| Crystal | Symmetry | Theory | Energy of formation [eV/atom] |
|---|---|---|---|
| Al3 Co1 Sc3 Sn2 | P6̄2m | r²SCAN | -0.6 |
| As2 La3 S1 | P3̄m1 | PET-MAD-S 1.6 (machine-learned potential) | -2.1 |